Crystal, Space group, Case, Method, Remark, Substitution energy [eV]
In4P2AsSb, #8, "germanium replacing arsenic (site 2 of 2), 1/6 substitution", DFT (LDA), doubtful: it includes the strain energy of another functional's geometry, 0.90